Simulation summary

With LDA on r²SCAN+rVV10 geometries, we obtain for the (010) 180° DW in polar Pca21-phase Hf0.944Y0.028Nb0.028O2 (continuous tetragonal order, polar layers lined up across the wall, single disorder realization, 216 sites) (remark: not checked against measurements) a wall energy of 480 mJ/m².

With HSE06 on r²SCAN+rVV10 geometries, we obtain for the (010) 180° DW in polar Pca21-phase HfO2 (Pbca-like wall (tetragonal pattern reversed, polar layers in register), +1% biaxial strain across the polar axis) (remark: not checked against measurements) a wall energy of 3.2 mJ/m².